DFT results

Q: What does HSE06//r2SCAN+rVV10 give for an individual H atom on an uncovered InAs(110) substrate (remark: the same calculation in r2SCAN+rVV10 missed its lab check on barriers; the program warned about an electronic state)?
A: The hopping diffusion barrier E_hop along the next-easiest direction after the easiest is 1.304 eV.